crystal, symmetry, system, functional, remark, result
GaAlNb₂Zr₂, P4/nmm, -, DFT (PBEsol), -, volume 19 Å³/atom
Pt₄Hf₂Mg₂SbAs₃, C2, "biaxial ε∥ = -0.8%, (001) plane", DFT-LDA, -, calculated band gap 0.0 eV
Hg2Mg2SSe3, P3m1, -, HSE06 hybrid DFT, -, calculated band gap 1.2 eV
C₁₂H₁₀Cl₂HgN₂O₄, P1̄, -, mBJ, -, mean electron mass 5.66 m_e
PtNi₂Ti, P4/mmm, "biaxial ε∥ = -1.5%, (001) plane", N12, -, volume 12 Å³/atom
Zn2SiSe4, Fd-3m, on the lattice of Ni2SiSe4, PET-OMat-S (machine-learned potential), -, bulk modulus 105 GPa
LaNbB4, P6/mmm, -, PET-OMat-S (machine-learned potential), without LO-TO splitting, top optical phonon 751 cm-1
CuPdPtRu, F4̄3m, in the FePtPdCu lattice, HSE12s, -, density of states within about 0.2 eV of the Fermi level 0.460 states/eV per atom; spin polarisation near the Fermi level -52.75 %; largest spin moment on one atom 2.690 μB
C10H10Cl2CdN6O2, P-1, at 1 GPa, PET-OMat-S+D3(BJ) (machine-learned potential), -, volume 10 Å³/atom
Bi₂S₃, P2₁/m, -, PBEsol0, -, onset of strong absorption (10 per μm) 3.004 eV; reflectance at 589 nm 29.18 %; refractive index at 589 nm 3.349; extinction coefficient at 589 nm 0.000; refractive index at 193 nm 0.991; extinction coefficient at 193 nm 2.174
Pd₃Co, R3̄m, -, PBEsol+DMFT, -, largest lasting moment of a d shell in the paramagnet 1.840 μB; largest instantaneous moment of a d shell 2.039 μB; mass enhancement of the quasiparticles 3.283
GaMnSbS, R3m, -, r2SCAN meta-GGA, not the ground state, largest spin moment on one atom 4.444 μB
YGe, F4̄3m, -, vdW-DF3-opt1, -, volume 33 Å³/atom
SnGeO₂, Pc, -, HSE06 hybrid DFT, -, calculated band gap 2.5 eV
MnSrCl₄, P2/m, in the CaMnCl₄ lattice, M11, -, largest spin moment on one atom 4.779 μB
Rb2AgAuCl5F, Fmm2, on the lattice of Cs2AgAuCl5F, HSE06 hybrid DFT, -, mean distance to the nearest neighbour 2.517 Å; mean distance from the Rb site to its 12 nearest neighbours 3.809 Å